First-principles data

1. Ba2Cd2OSb2 (I4/mmm, tetragonal): revTPSS density of states N(E) averaged over approximately E_F ± 0.2 eV 0.203 states/eV per atom
2. Nb3VO10 (P1), -0.8% biaxial strain in the (001) plane: PBEsol theoretical band-gap energy 2.03 eV
3. HgAlInS2Te2 (C2): PBEsol+D3(BJ) (remark: doubtful) electron band mass 0.20 m0
4. BiCuFe (P4/nmm, tetragonal), +1.6% uniaxial strain along [001]: PBEsol mean ε_trans -0.417 %
5. IrNTi3 (Pm-3m, cubic): PET-OMat-S (machine-learned potential) arithmetic mean of the Voigt and Reuss shear moduli 57.50 GPa, Hill Young's modulus E_H 157.4 GPa, C11 300.6 GPa, C12 149.6 GPa, C44 47.87 GPa, VRH Poisson's ratio 0.369
6. CoInSr (Pnma, orthorhombic), on the lattice of SrIrIn: PBEsol density of states N(E) averaged over approximately E_F ± 0.4 eV 1.191 states/eV per atom, arithmetic mean of the Voigt and Reuss shear moduli 20.17 GPa, Hill Young's modulus E_H 52.78 GPa, VRH Poisson's ratio 0.308, aggregate compressional wave velocity V_P 3.410 km s⁻¹, transverse sound velocity v_t of the polycrystalline aggregate 1.796 km s⁻¹
7. Al4CdP4S (R3m, rhombohedral): PET-OMat-S (machine-learned potential) C44 35.82 GPa, VRH Poisson's ratio 0.273, aggregate compressional wave velocity V_P 6.738 km s⁻¹, transverse sound velocity v_t of the polycrystalline aggregate 3.763 km s⁻¹, θ_D from elastic constants 447.1 K
8. zircon O4ScV, -3.6% uniaxial strain along [001]: r²SCAN median of the energy distribution of optical transitions 6.942 eV, E_strained − E_unstrained 13.86 meV per atom, tension-positive uniaxial stress -10.64 GPa